DFT results

## AuN2SiTi4 [P-6m2], neutral Si(Au) defect, 32-atom supercell, referenced to the pure elements
PBEsol results
energy of formation: -0.16 eV

## Nb2PdSe6 [C2/m], neutral Nb(i) defect, 27-atom supercell, referenced to the pure elements
rVV10 results
energy of formation: 0.55 eV

## Ga3InPt4Y2 [P-4m2], neutral In(Pt) defect (site 2 of 3), 30-atom supercell, referenced to the pure elements
PBEsol results
energy of formation: 1.70 eV

## HfMgO6V2 [R3], neutral Vac(V) defect (site 1 of 2), 40-atom supercell, referenced to the pure elements
HSE06 results
remark: doubtful: it includes the strain energy of another functional's geometry
energy of formation: 4.64 eV